We ran revPBE on MnP-type NiSi(100) in Pnma, #62 (7.7 Å thick layer) and found that its DOS within ~0.2 eV of E$_{F}$ is 0.556 states/eV per atom.

When the (110) surface of HfCd in P4/nmm (6.4 Å film) is calculated with DFT-PBE (remark: doubtful), the DOS within ~0.2 eV of E$_{F}$ is 1.152 states/eV per atom.